First-principles data

Calculations on a neutral Zn interstitial in Hg3S4Se2Zn3 in Cm (36-site supercell, all Δμ = 0 relative to the elemental phases) with MACE-MPA-0 (machine-learned potential) (remark: doubtful: a label or description may not fit the structure that was computed) yield a formation energy of 0.68 eV.

Calculations on Cu2SiTe3 in Fdd2 with DFT-r2SCAN (remark: doubtful) yield a mean electron effective mass of 0.08 electron masses.

With DFT-PBEsol, we obtain for a neutral Zn interstitial in wurtzite ZnS in P63mc (36-atom cell, S-rich) a formation energy of 4.69 eV.

Calculations on a neutral Mg vacancy (site 3 of 3) in SrMg6In6 in C2/m (26-atom cell, from the pure elements) with DFT-HSE06 (remark: doubtful: it includes the strain energy of another functional's geometry) yield a formation energy of 0.66 eV.

Calculations on Mg3InLa2PtLi in Cm with MACE-MPA-0 (machine-learned potential) yield a volume of 24.4 Å³ per atom.

With DFT-r2SCAN, we obtain for a neutral In-on-Mg antisite (site 5 of 5) in Mg12In3Ga in P4/mmm (32-atom cell) a mean outward shift of the defect site's first shell of neighbours of 0.020 Å and a largest shift of a host atom of 0.078 Å.

With rVV10, we obtain for a sheet of AsSeCl in P63mc (1 layer) a cleavage energy of 0.39 J/m².

Calculations on the (100) AsGa2Sb surface in P21 (3.8 Å thick film) with BEEF-vdW yield an electron affinity of 4.00 eV.

With DFT-PBEsol, we obtain for a neutral Ga interstitial in Ga8Mg2Pd in P4/mmm (33-site supercell, all Δμ = 0 relative to the elemental phases) a formation energy of 0.73 eV.

With r2SCAN+SOC, we obtain for SrPt3Si2 in P6/mmm a formation energy of -0.87 eV per atom.

Calculations on Ge substituting for Si in 2H-SiC in P63mc (1 in 24) with DFT-PBEsol yield a median energy of the optical transitions of 7.075 eV.

With r2SCAN+D3(BJ)-ATM, we obtain for the (11-20) Al3CuY2 surface in P3m1 (4.4 Å thick film) a surface energy of 1.52 J/m².

Calculations on the (010) Al3As4In2P surface in Cm (8.2 Å thick film) with DFT-HSE06 yield a surface energy of 0.69 J/m².

With DFT-PBEsol, we obtain for a neutral missing Zr atom (site 3 of 4) in C2N3VZr4 in Imm2 (30-atom simulation cell) a density of states within about 0.4 eV of the Fermi level of 0.319 states/eV per atom.

With DFT-r2SCAN, we obtain for a Sn dopant on an In site in In2Mg6N in P4/mmm (1 in every 8 substituted) a density of states within about 0.4 eV of the Fermi level of 0.298 states/eV per atom.

With DFT-r2SCAN, we obtain for an Au dopant on a Ni site (site 2 of 2) in Cu5Ni3Pt2 in P-6m2 (11.1% Au doping) a density of states within about 0.4 eV of the Fermi level of 0.728 states/eV per atom.

Calculations on a freestanding sheet of ScSe2 in P-1 (2-layer) with r2SCAN+D3(BJ) (remark: doubtful) yield a mean electron effective mass of 0.99 electron masses.

Calculations on HfO3Sr in Cmcm with DD-RSH-CAM yield a calculated widest gap near the Fermi level of 6.862 eV and a calculated gap between filled and empty levels of 6.862 eV. When HfO3Sr (cubic perovskite, Pm-3m) is measured, the band gap is 6.1 eV.

With DFT-r2SCAN, we obtain for Ba3Ca2Sr in P4/mmm a volume of 56.6 Å³ per atom.

With DFT-r2SCAN, we obtain for the (100) Cl2H2MnO surface in Pnma (4.4 Å thick film) a surface energy of 0.23 J/m².

With DFT-PBEsol, we obtain for NaLiPbGeCl6 in R3 a volume of 25.3 Å³ per atom.

Calculations on the (010) surface of CaPdGe in P21/c (5.7 Å film) with DFT-PBEsol yield a density of states within about 0.2 eV of the Fermi level of 0.655 states/eV per atom.

With DFT-PBEsol, we obtain for Hg2SSe5Zn4 in Cm a formation energy of -0.50 eV per atom.

Calculations on neutral antisite Sn on the Ag sublattice (next to 10 Ag and 2 Sn) in Ag7Sn in Fm-3m (32-site supercell, μ_Sn at the Sn-rich limit) with DFT-HSE06 (remark: doubtful: it includes the strain energy of another functional's geometry) yield a formation energy of 0.47 eV.

With DFT-PBEsol, we obtain for Bi substituting for Te (10-fold site) in La2STe2 in Cmc21 (1 in 12) (remark: doubtful) a calculated widest gap near the Fermi level of 0.407 eV.

Calculations on Ba2Sr3InGa5 in P-6m2 with r2SCAN+SOC yield a density of states within about 0.4 eV of the Fermi level of 0.579 states/eV per atom.

With DFT-HSE06, we obtain for a neutral missing Ni atom (site 3 of 3) in Ni7W in P-6m2 (24-site supercell, μ_W at the W-rich limit) (remark: doubtful: it includes the strain energy of another functional's geometry) a formation energy of 1.83 eV.

Calculations on a Be dopant on a Ge site in tetragonal Ge2Mo (1 in every 18 substituted) with DFT-PBEsol yield a density of states within about 0.4 eV of the Fermi level of 0.305 states/eV per atom.

With DFT-r2SCAN, we obtain for Se3Sr4Te in Pmmm an elastic Debye temperature of 254.2 K.

With r2SCAN+D4+SOC, we obtain for a neutral N interstitial in Sr10Si10O in C2/m (42-atom cell, from the pure elements) (remark: doubtful: it includes the strain energy of another functional's geometry) a formation energy of -1.35 eV.

With DFT-PBEsol, we obtain for the (10-11) Co3Cu2 surface in R-3m (4.3 Å thick film) a density of states within about 0.2 eV of the Fermi level of 0.934 states/eV per atom, a spin polarisation near the Fermi level of -67.68 % and a largest spin moment on one atom of 1.806 μB.

With DFT-PBEsol, we obtain for a (110) film of WIr (about 8 Å thick ({100} on the underlying cubic axes), with Co for the outermost Ir) a work function of 4.45 eV.